With HSE06, we obtain for a single oxygen vacancy near the interface between (100)-oriented orthorhombic HfO2 and the amorphous SiO2 beneath it (distance into orthorhombic HfO2 from interface 2: 4.5 Å, site with 3 Hf bonds) (remark: one site in one model; a metastable level; this method missed its lab check) a vertical transition level εv(0 → -1) above the orthorhombic HfO2 valence band maximum of 6.15 eV, a relaxation energy after the vertical transition from charge 0 to -1 of 0.81 eV, a vertical transition level εv(-1 → 0) above the orthorhombic HfO2 valence band maximum of 4.42 eV, a relaxation energy after the vertical transition from charge -1 to 0 of 0.92 eV and a ΔQ between the relaxed geometries of charge states 0 and -1 of 3.0 amu^½ Å.